Pt3In7 (Im-3m), at 300 K
functional: r2SCAN
third-order force as a percentage of the second-order force for classical thermal displacements: 23
four-phonon percentage of the total scattering rate of heat-carrying phonons: 6
percent of lattice heat conduction due to interband phonon tunneling: 10

zircon-type lutetium orthovanadate (I4_1/amd), absolute temperature 600 K
functional: r2SCAN
lattice thermal conductivity (k_L): 3.5 W/m-K
lattice thermal conductivity κ_l in the absence of isotopic disorder: 3.5 W/m-K
κ_lat (grain size 100 nm): 3.0 W/m-K
phonon thermal diffusivity D_ph: 1.2 mm²/s
heat capacity at constant volume (C_v): 2.95 MJ/(m³ K)
anharmonic phonon linewidth as a percentage of phonon frequency (weighted by heat capacity): 4.8

InGaSb2 (I-42d), at 300 K
functional: r2SCAN+rVV10
a-axis phonon thermal conductivity κ_ph: 14 W/m-K
phonon thermal conductivity along b: 14 W/m-K
phonon thermal conductivity parallel to c: 13 W/m-K
experimental value: Ga0.5In0.5Sb (alloy, F-43m): thermal conductivity 0.053 W/(cm K) (polycrystal, 300 K)

SrAg2Te2 (P-3m1), electron transport
functional: r2SCAN + SOC
maximum S²σ/τ at 600 K for abs(S) ≥ 100 μV/K: 3.9 ×10¹⁰ W/(m K² s)
maximum S²σ/τ at 900 K for abs(S) ≥ 100 μV/K: 8.7 ×10¹⁰ W/(m K² s)

LuBiO3 (R3c)
functional: r2SCAN
maximum Pockels coefficient r_max: 19.3 pm/V
largest product of the cubed refractive index and the Pockels coefficient: 215 pm/V
largest n³r divided by the dielectric constant along the field: 8.34 pm/V

BiPdSbO6 (P312)
functional: r2SCAN + SOC
remark: The undoped crystal's own electrons and holes change the coefficient by 10 μV/K or more up to 10¹⁹ per cm³ at 900 K, and the second set's often at heavier doping and lower temperature too. Those values hang on the gap, and on giving electrons and holes the same relaxation time. r2SCAN usually makes a gap too narrow. HSE06 gives these bands a gap of 1.62 eV
intrinsic charge-carrier density (n_i, 600 K): 1.4e+16 cm⁻³
intrinsic charge-carrier density (n_i, 900 K): 5.7e+17 cm⁻³

zinc blende cadmium telluride
functional: r2SCAN+rVV10 and r2SCAN
vibrational frequency with the highest IR intensity: 140 cm⁻¹
integrated intensity of the strongest infrared absorption band: 241 km/mol
total infrared intensity: 241 km/mol
largest ω_LO among the polar modes: 166 cm⁻¹
experimental value: zone-centre LO phonon 170 cm⁻¹ (zincblende, 300 K)

FrNbV2O8 (P-3m1)
functional: r2SCAN+U
closest V–O contact distance: 1.61 Å
closest Nb–O contact distance: 1.97 Å
closest Fr–O contact distance: 3.36 Å